| compound | system | method | remark | ⁶⁹Ga quadrupolar coupling constant C_Q [MHz] | site spin magnetisation (Voronoi-cell integration) [electrons] |
|---|---|---|---|---|---|
| alpha-gallium(III) nitride | fluorine-vacancy pair (F_N–V_Ga), charge +1, spin 1, about Cs symmetry, nucleus: Ga with 4 N at 1.87 to 1.98 Å, 4.68 Å from the atom with the most spin | PBEsol on HSE06 geometries | the ground state is unsure | -21.5 | 0.004 |